Simulation summary

formula & symmetry & system & theory & remark & result \\
\hline
KLiTe & P4/nmm & -1% biaxial strain in the (001) plane & PBE & without LO-TO splitting & highest zone-center phonon 330 cm⁻¹ \\
MgLaScO4 & I4mm, #107 & - & WC & - & theoretical smallest direct gap 2.837 eV \\
In2O & Pn-3m, #224 & - & LDA & - & lowest optical phonon at the zone centre (negative if imaginary) -96.30 cm⁻¹ \\
K4ZnP2 & R-3m & +1.5% biaxial strain in the (0001) plane & PBEsol & - & energy relative to the unstrained cell 1.860 meV/atom; mean in-plane stress, positive in tension 0.580 GPa \\
Hf2SeTe3 & P3m1, #156 & - & PBE+D3(BJ) & - & volume 27.9 Å³ per atom \\
CoNi3B2 & Fmm2, #42 & +3% uniaxial strain along [001] & PBE & - & magnetic moment 0.14 μB per atom \\
B2 NdCd & - & - & SevenNet-l3i5 (machine-learned potential) & - & volume 28.9 Å³ per atom \\
MgAlSe2I & P2/m, #10 & +1.8% shear strain between [001] and [010] & PBEsol & - & lowest optical phonon at the zone centre (negative if imaginary) 38.91 cm⁻¹; mean electronic relative permittivity 6.639; long-wavelength refractive index (mean over directions) 2.576 \\
wurtzite SiGe & P6_3mc, #186 & at 4 GPa & GFN1-xTB (tight binding) & - & volume 22.1 Å³ per atom \\
cubic PbZrO3 & Pm-3m, #221 & - & LDA & - & theoretical smallest direct gap 2.308 eV \\
Ge2Sb2S5 & Cm, #8 & - & r2SCAN & - & density 4.221 g/cm³; mean distance to the nearest neighbour 2.481 Å; lattice constant a 12.32 Å; lattice constant b 5.479 Å; lattice constant c 8.617 Å; β of the conventional cell 132.0 ° \\
Hf4WC5 & R-3m, #166 & - & MACE-MPA-0 (machine-learned potential) & - & shear modulus (Hill average) 203.1 GPa; Young's modulus (Hill average) 500.6 GPa; elastic constant C11 563.9 GPa; elastic constant C12 169.7 GPa; elastic constant C13 193.3 GPa; elastic constant C33 569.0 GPa \\
SrBiO2I & Cmcm, #63 & -1.5% uniaxial strain along [100] & PBEsol+D3 & - & theoretical band gap 2.61 eV \\
PdNb2S6 & - & two-dimensional (2D) nanosheet, +2.4% biaxial strain in its plane & PBE & - & density of states within about 0.2 eV of the Fermi level 0.137 states/eV per atom; energy relative to the unstrained cell 11.31 meV/atom; mean in-plane stress, positive in tension 2.347 N/m \\
WSe2 & - & two-dimensional (2D) nanosheet, +1% biaxial strain in its plane & PBEsol & - & electron affinity 3.63 eV \\
HfZr3O8 & Pm-3m & - & HSE06 & - & theoretical smallest direct gap 5.042 eV \\